intermetallic Zr2Sn (I4/mcm, No. 140)
functional: PET-MAD-S 1.6 (machine-learned potential)
volume: 23.0 Å³ per atom

Fe2CoNiB4 (Amm2)
functional: GGA-PBEsol
formation energy: -0.43 eV per atom